compound	space group	functional	result
Rb3PaGe2O8	P-3m1	r2SCAN shifted to the HSE06 gap	ordinary index n<sub>o</sub> at 589 nm (E ⊥ c) 1.73; n (E ∥ c, λ = 589 nm) 1.75
rhombohedral SnCs<sub>2</sub>Te<sub>3</sub>O<sub>12</sub>	#166	r2SCAN shifted to the HSE06 gap	ordinary index n<sub>o</sub> at 589 nm (E ⊥ c) 1.89; n (E ∥ c, λ = 589 nm) 1.92
monoclinic TiCuTeO<sub>6</sub>	#15	r2SCAN shifted to the HSE06 gap	index of refraction at 589 nm almost perpendicular to the ab-plane 2.09; RI at 589 nm (along b) 2.15; RI at 589 nm (vibration direction 5° from a) 2.22
orthorhombic ScMn<sub>2</sub>O<sub>4</sub>	#74	r2SCAN+U shifted to the HSE06 gap	index of refraction along a at a wavelength of 589 nm 2.36; RI at 589 nm (along b) 2.37; n (E ∥ c, λ = 589 nm) 2.25
monoclinic BiPb<sub>2</sub>LiSe<sub>4</sub>	#10	r2SCAN+rVV10 shifted to the HSE06 gap	RI at 589 nm (along b) 5.08; RI at 589 nm (vibration direction 54° from a) 5.11; refractive index n for 589 nm light polarised at 35° to the c axis 6.61
AgCrHfS4	P2	r2SCAN shifted to the HSE06 gap	index of refraction at 589 nm almost perpendicular to the ab-plane 3.11; RI at 589 nm (along b) 3.33; RI at 589 nm (vibration direction 10° from a) 3.58
trigonal ThTlCsCl<sub>6</sub>	#163	r2SCAN+rVV10 shifted to the HSE06 gap	ordinary index n<sub>o</sub> at 589 nm (E ⊥ c) 1.80; n (E ∥ c, λ = 589 nm) 1.75
monoclinic C<sub>15</sub>H<sub>13</sub>N<sub>3</sub>O<sub>4</sub>	#4	r2SCAN+rVV10 shifted to the HSE06 gap	refractive index n for 589 nm light polarised at 38° to the c axis 1.69; RI at 589 nm (along b) 1.87; RI at 589 nm (vibration direction 42° from a) 2.32
monoclinic TiCaCsF<sub>6</sub>	#12	r2SCAN+U shifted to the HSE06 gap	refractive index at 589 nm normal to the bc plane 1.46; RI at 589 nm (along b) 1.46; n (E ∥ c, λ = 589 nm) 1.50
rhombohedral CeLi<sub>2</sub>CsBr<sub>6</sub>	#148	r2SCAN+U shifted to the HSE06 gap	ordinary index n<sub>o</sub> at 589 nm (E ⊥ c) 1.61; n (E ∥ c, λ = 589 nm) 1.59
monoclinic Fe<sub>2</sub>SrF<sub>6</sub>	#12	r2SCAN+U shifted to the HSE06 gap	RI at 589 nm (vibration direction 8° from a) 1.46; index of refraction at 46° to the b-axis for a wavelength of 589 nm 1.48; index of refraction at 44° to the b-axis for a wavelength of 589 nm 1.48
orthorhombic As<sub>2</sub>SO<sub>6</sub>	#18	r2SCAN+rVV10 shifted to the HSE06 gap	index of refraction along a at a wavelength of 589 nm 1.86; RI at 589 nm (along b) 1.91; n (E ∥ c, λ = 589 nm) 1.80